r2SCAN on HSE06 geometries predicts that a C_O-Sr_Zr pair in monoclinic zirconia [P21/c] (charge +1, spin 1/2, on the O site with 3 Zr at a mean 2.09 Å, about C1 symmetry, nucleus: O with 4 Zr at 2.09 to 2.35 Å, 2.58 Å from the atom with the most spin) (remark: this charge is never the stable one) has a nuclear quadrupole coupling constant of ¹⁷O of -1.20 MHz and an atomic spin population (Voronoi partitioning) of 0.019 electrons. r2SCAN on HSE06 geometries gives Os_Ti in rutile titanium dioxide (charge 0, spin 1, about D2h symmetry, nucleus: O with 3 Ti at 1.90 to 1.99 Å, 5.39 Å from the atom with the most spin, mean of 4 alike) (remark: the sign means little, as η is near 1) a nuclear quadrupole coupling constant of ¹⁷O of 1.37 MHz. r2SCAN on HSE06 geometries predicts that F on O's site next to a vacancy of Mg in MgO [Fm-3m] (charge +1, spin 1, about Cs symmetry, nucleus: O with 6 Mg at 2.06 to 2.14 Å, 2.94 Å from the atom with the most spin, mean of 3 alike) (remark: HSE06, which gave the structure, may spread the hole too far) has a nuclear quadrupole coupling constant of ¹⁷O of -0.75 MHz and an atomic spin population (Voronoi partitioning) of 0.036 electrons. r2SCAN on HSE06 geometries gives Ni_Y in cubic yttrium oxide (charge -2, spin 1/2, on the Y site with 6 O at a mean 2.28 Å, about C1 symmetry, nucleus: O with 1 Ni at 2.01 Å and 3 Y at 2.21 to 2.31 Å, 2.01 Å from the atom with the most spin) a nuclear quadrupole coupling constant of ¹⁷O of -2.96 MHz and an atomic spin population (Voronoi partitioning) of 0.012 electrons. r2SCAN on HSE06 geometries predicts that an In_Sn-Sb_Sn pair in rutile tin dioxide [P42/mnm] (charge +1, spin 1/2, about Cs symmetry, nucleus: O with 2 Sn at 2.15 to 2.17 Å and 1 In at 2.28 Å, with the most spin) has a nuclear quadrupole coupling constant of ¹⁷O of -7.95 MHz and an atomic spin population (Voronoi partitioning) of 0.645 electrons. PBEsol on HSE06 geometries gives a Mg_Hf-S_O pair in monoclinic hafnium oxide [P21/c] (charge +1, spin 1/2, on the O site with 3 Hf at a mean 2.08 Å, about C1 symmetry, nucleus: O with 3 Hf at 2.10 to 2.18 Å and 1 Mg at 2.13 Å, 2.92 Å from the atom with the most spin) (remark: this charge is never the stable one; the sign means little, as η is near 1) a nuclear quadrupole coupling constant of ¹⁷O of 1.01 MHz. r2SCAN on HSE06 geometries predicts that a La_Al-H_i pair in corundum (alumina) (charge 0, spin 1/2, about C1 symmetry, nucleus: O with 3 Al at 1.86 to 1.92 Å, 1 H at 2.01 Å and 1 La at 2.49 Å, 2.01 Å from the atom with the most spin) (remark: this charge is never the stable one) has a nuclear quadrupole coupling constant of ¹⁷O of 2.85 MHz and an atomic spin population (Voronoi partitioning) of 0.076 electrons. r2SCAN on HSE06 geometries predicts that Pb_Si in quartz (silica) [P3221] (charge -1, spin 1/2, about C1 symmetry, nucleus: O with 1 Si at 1.59 Å and 1 Pb at 2.18 Å, 2.18 Å from the atom with the most spin) has a nuclear quadrupole coupling constant of ¹⁷O of 4.24 MHz and an atomic spin population (Voronoi partitioning) of 0.248 electrons. r2SCAN on HSE06 geometries predicts that Ni_La in hexagonal lanthanum oxide [P-3m1] (charge 0, spin 3/2, about C3v symmetry, nucleus: O with 1 Ni at 1.94 Å and 3 La at 2.35 Å, 1.94 Å from the atom with the most spin) has a nuclear quadrupole coupling constant of ¹⁷O of -4.13 MHz and an atomic spin population (Voronoi partitioning) of 0.169 electrons. r2SCAN on HSE06 geometries predicts that a Ca_Ga-Sn_Ga pair in monoclinic gallium oxide (charge +1, spin 1/2, on the Ga site with 6 O at a mean 2.00 Å and the Ga site with 6 O at a mean 2.00 Å, about C1 symmetry, nucleus: O with 3 Ga at 1.84 to 1.97 Å, 2.78 Å from the atom with the most spin) has a nuclear quadrupole coupling constant of ¹⁷O of 3.31 MHz and an atomic spin population (Voronoi partitioning) of 0.109 electrons. r2SCAN on HSE06 geometries predicts that La_Hf in HfSiO4 (hafnium silicate) [I41/amd] (charge +1, spin 1, about C1 symmetry, nucleus: O with 1 Si at 1.60 Å, 1 Hf at 2.12 Å and 1 La at 2.44 Å, 2.41 Å from the atom with the most spin) (remark: the defect's images may have set the spin's place) has a nuclear quadrupole coupling constant of ¹⁷O of 3.54 MHz and an atomic spin population (Voronoi partitioning) of 0.106 electrons. r2SCAN on HSE06 geometries gives a C_N-C_N pair in sinoite (disilicon dinitride oxide) (charge -1, spin 1/2, about C1 symmetry, nucleus: O with 2 Si at 1.61 to 1.63 Å, 2.79 Å from the atom with the most spin) a nuclear quadrupole coupling constant of ¹⁷O of -4.97 MHz and an atomic spin population (Voronoi partitioning) of 0.013 electrons. HSE06 gives a La_Zr-H_i pair in zircon-type ZrSiO4 (charge -1, spin 1/2, about C1 symmetry, nucleus: O with 1 Si at 1.60 Å and 2 Zr at 2.15 to 2.20 Å, 2.15 Å from the atom with the most spin) (remark: this charge is never the stable one; the sign means little, as η is near 1) a nuclear quadrupole coupling constant of ¹⁷O of -2.73 MHz and a ηQ of 0.96. r2SCAN on HSE06 geometries gives a W_Hf-Va_O pair in ordered Hf0.5Zr0.5O2 [Pc] (polar orthorhombic phase, Hf and Zr in alternate (001) planes, charge +1, spin 1/2, on the O site with 2 Hf and 2 Zr at a mean 2.19 Å, about C1 symmetry, nucleus: O with 1 W at 1.94 Å, 1 Hf at 2.19 Å and 1 Zr at 2.21 Å, 1.94 Å from the atom with the most spin) a nuclear quadrupole coupling constant of ¹⁷O of 2.81 MHz and an atomic spin population (Voronoi partitioning) of 0.050 electrons. r2SCAN on HSE06 geometries predicts that Os_Zn in wurtzite zinc oxide (charge +1, spin 3/2, about Cs symmetry, nucleus: O with 3 Zn at 1.95 to 2.07 Å and 1 Os at 1.96 Å, 1.96 Å from the atom with the most spin, mean of 2 alike) (remark: the ground state is unsure; the sign means little, as η is near 1) has a nuclear quadrupole coupling constant of ¹⁷O of -1.62 MHz.